DFT results

ωB97X-D3(BJ) run on gas-phase ligand exchange Ni(acac)2 + SiH(CH3)3 → NiH(acac) + Si(CH3)3(OC(CH3)(CHC(CH3)(O))), acac: acetylacetonate finished: r(Ni–H) for the bond formed in the first product = 1.53 Å, Mayer bond order of the new Ni-H bond in the first product = 0.98, Hirshfeld atomic charge of nickel in product 1 = 0.32 e, Si–O internuclear separation for the new bond in the second-listed product = 1.68 Å, MBO(Si–O) for the new bond in the second product = 1.01, Hirshfeld charge on Si in the second product = 0.45 e